Simulation summary

crystal; case; method; remark; result
single-silanol-terminated (101) surface of α-cristobalite SiO2 with a hydroxyl density of 4.9 nm⁻²; "etch step (*O)SiCl3 + HF(g) → *OH + SiCl3F(g) (HF breaking the last Si-O back bond; once the site has reacted with 2 HCl), 1.63 nm² cell"; rev-vdW-DF2//r2SCAN+rVV10; r2SCAN+rVV10 missed its lab check on barriers; "E(TS) − E(adsorbed reactants) 1.56 eV; TS energy relative to isolated reactants 0.92 eV; reverse activation barrier with respect to the adsorbed final state 1.21 eV"
H-terminated Ge(100)-(2×1) with one H per dimer atom; reaction Ge-H* + SiCl4 → Ge-Cl* + SiHCl3 (ligand's swap with surface hydrogen), 1.28 nm² cell; r2SCAN+rVV10; not checked against measurements; "surface reaction barrier from the adsorbed reactant, E_act 1.50 eV; ETS relative to separated reactants 1.16 eV; Eb,rev referenced to the adsorbed products 1.38 eV; overall energy barrier including desorption (largest rise from any state to a later one) 1.50 eV"
otherwise bare Si(001)-2×1 surface with rebonded SB-type steps; "reaction SiCl3* → SiCl2* + Cl* (decomposition of an adsorbed fragment; the group's Cl moves to a surface Si atom that is two bonds from its site, and its Si atom bonds to a surface Si atom that is bonded to its site) at two neighbouring rebonded atoms at a step's foot (Si-SiCl3 and Si-Cl), 4.73 nm² cell"; RPBE//r2SCAN+rVV10; "r2SCAN+rVV10 missed its lab check on barriers; a bare dimer is flat rather than buckled in some state; its electronic state is in doubt; the steps were kept buckled, though a level form with spins is lower in some methods"; "forward activation energy 0.67 eV; ΔE‡_rev 1.05 eV"
β-Si3N4(0001) with 6.0 NH2 and 6.0 NH per nm²; reaction N-H* + HfBr4 → N-HfBr3* + HBr (first ligand exchange), 1.50 nm² cell; RPBE//r2SCAN+rVV10; "r2SCAN+rVV10 missed its lab check on barriers; a lower path may exist"; forward barrier, highest climb from a minimum to a saddle point 0.97 eV